Computed values

## B2 MnPd, rhenium dopant on a manganese site, 1 of 16 replaced
DFT (PBEsol) results
remark: doubtful
total magnetization of the cell: 1.35 μ_B

## tetragonal CsPb₂F₅ (100) (I4/mmm), slab thickness = 9.4 Å
SevenNet-l3i5 (machine-learned potential) results
remark: doubtful: the cells may differ in a second way, such as a distortion that only some of them made, so their differences needn't come from the stated change
surface energy: 0.12 J/m²

## monoclinic ZrTa₈Nb₂ (001) (C2/m), slab thickness = 14.3 Å
DFT (PBEsol) results
calculated band gap: 0.00 eV

## chalcopyrite AgAlTe₂, molybdenum dopant on a silver site, 1 of 8 replaced
r2SCAN+D3(BJ) results
total magnetization of the cell: 5 μ_B
maximum atom-resolved spin moment: 3.515 μ_B

## tetragonal TaMo (100) (P4/nmm), slab thickness = 6.4 Å
hybrid DFT (HSE06) results
calculated band gap: 0.00 eV

## MoCu3RuNi3 (Pmm2)
vdW-DF2 results
ΔH_f: 0.18 eV per atom

## tetragonal CaY₂In₉ (P4/mmm), neutral indium monovacancy (site 2 of 4), periodic cell with 24 atoms
hybrid DFT (HSE06) results
remark: doubtful
DOS within ~0.4 eV of E_F: 0.417 states/eV per atom

## monoclinic PdPt₂Zn₂O₈ (C2)
DFT (PBEsol) results
mean atomic volume: 11.4 A^3/atom